With r2SCAN meta-GGA, we obtain for Ti2Rh in I4/mmm (+1% biaxial strain in the (100) plane, other dimensions held) a density of states within about 0.2 eV of the Fermi level of 0.453 states/eV per atom, a mean Fermi velocity of 4.163 10⁵ m/s, an energy relative to the unstrained cell of 3.769 meV/atom and a mean in-plane stress, positive in tension of 3.824 GPa.
Calculations on Mg₆Ir₂Rh intermetallic in P3̄m1, trigonal with LDA (VWN) yield a density of states within about 0.2 eV of the Fermi level of 0.337 states/eV per atom.